With r2SCAN, we obtain for RbCd₃V₃O₁₁ (P2₁/c, monoclinic) an energy above hull (E_hull) of 0.0 meV per atom, a cohesive energy of 4.93 eV per atom and a density of 4.87 g/cm³.
With r2SCAN, we obtain for Y₂AcS₄ (Cmcm, orthorhombic) an ω_p of 2.52 eV, a Fermi velocity v_F (rms) of 4.80 ×10⁵ m/s, a ρ·λ of 42.2 ×10⁻¹⁶ Ω m², a smallest intraband plasma frequency of 1.55 eV, a maximum plasma frequency of 3.70 eV and a ρλ product along the best axis of 22.0 ×10⁻¹⁶ Ω m².